1. W2GeSi3 (P4/mmm): SCAN volume 13.7 Å³/atom
2. ZnGeSb (P-3m1): DFT-HSE06 volume 27.4 Å³/atom
3. Ta5V (P4/mmm), uniaxial strain ε = -3% along [110]: r2SCAN+D3(BJ)-ATM volume 17.0 Å³/atom
4. SbNO (P32): MACE-MPA-0 (machine-learned potential) volume 19.2 Å³/atom
5. Sr2IrRuFe2Ge4 (C222): BEEF-vdW volume 19.1 Å³/atom
6. ZnIn2SnP4 (I-42m): r2SCAN+rVV10 volume 23.9 Å³/atom
7. In3BAsSb3 (Pm): DFT-r2SCAN volume 29.0 Å³/atom
8. Ca2MgTe3 (Cmcm): DFT-r2SCAN volume 37.1 Å³/atom